DFT results

Mn3Pd3Pt2 (Cmmm)
functional: r²SCAN
theoretical electronic band gap Eg with SOC included: 0.00 eV